Computed values

MACE-MPA-0 (machine-learned potential) gives B4N3As in #25 (biaxial ε_∥ = -0.5%, (100) plane) a cell volume per atom of 8 Å³ per atom.
GFN1-xTB (tight binding) predicts that Sn2Si3Ge5 in R3m has an elastic stiffness coefficient c44 of 25.64 GPa.
PBEsol predicts that GeSi3 in R3m (+2% biaxial strain in the (0001) plane) has a (0001) out-of-plane strain of -0.839 %.
vdW-DF-cx gives Pb3SnRu2O9 in #123 a DOS within ~0.4 eV of E_F of 0.397 states/eV per atom, a spin polarization near the Fermi level of -15.35 % and a largest on-site spin moment of 1.179 μB.
r2SCAN predicts that ordered PbGe0.75Sn0.25 in #156 (remark: doubtful: it includes the strain energy of another functional's geometry) has an E_f of 0.2 eV atom⁻¹.
BLYP predicts that Ba2LaAu3O7 in Pmmm (on the lattice of Ba2LaCu3O7) has a DOS within ~0.4 eV of E_F of 0.101 states/eV per atom.
GFN1-xTB (tight binding) gives Mo4Se4TeS3 in #8 (+1% strain applied along the [100] axis) (remark: doubtful) a directional harmonic mean hole mass ⟨1/m_h*⟩⁻¹ of 1.668 m_e.
PBEsol gives TiTaGeSi3 in #21 a ρ of 7.398 g/cm3, a mean NN distance of 2.555 Å, a lattice parameter a of 4.812 Å, a unit-cell parameter b of 8.648 Å, a c of 8.322 Å and an avg. NN distance at the Ta site (10 neighbors) of 2.703 Å.
PBE gives WC-type NbN in P-6m2 (+0.5% biaxial strain in the (0001) plane) a (0001) out-of-plane strain of -0.170 %.
PBE+U gives ordered Hf0.5Ti0.5O2 in #119 ((001) plane strained biaxially by +2%, remaining dimensions unchanged) an E_strain of 13.04 meV per atom and a mean in-plane stress (negative in compression) of 7.694 GPa.
Stillinger-Weber (force field) gives Hg7S4Se3 in #160 (remark: without LO-TO splitting) an ω_max(Γ) of 342 cm^-1.
PBE predicts that AlCNi3 in Pm-3m (remark: without LO-TO splitting) has an ω_max(Γ) of 633 cm^-1.